Crystal & Space group & Case & Theory & Remark & Result \\
\hline
wurtzite AlN & P6$_3$mc & Li$_{Al}$-Be$_{Al}$ associate, charge -1, spin 1, about C1 symmetry, nucleus: Al with 4 N at 1.87 to 1.91 Å, 4.58 Å from the atom with the most spin & HSE06 & - & quadrupole coupling eQVzz/h of ²⁷Al 5.39 MHz; field-gradient asymmetry η 0.44; net spin on the atom (in its Voronoi cell) -0.003 electrons; net s spin on the atom (in its PAW sphere) -0.003 electrons; net p spin on the atom (in its PAW sphere) -0.005 electrons; net d spin on the atom (in its PAW sphere) 0.003 electrons \\
alpha-Al2O3 & R-3c & C on O's site next to C on O's site, charge +1, spin 1/2, about C1 symmetry, nucleus: Al with 5 O at 1.86 to 1.98 Å and 1 C at 2.04 Å, 2.04 Å from the atom with the most spin & PBEsol on HSE06 geometries & the sign means little, as η is near 1 & quadrupole coupling eQVzz/h of ²⁷Al 3.52 MHz \\